rhombohedral NbW3 intermetallic in R-3m, No. 166, (01-12) slab
functional: r²SCAN
surface energy: 3.57 J/m²

hexagonal hafnium titanium oxide HfTi5O6 in P-6, No. 174
functional: r2SCAN+U
bulk modulus: 190 GPa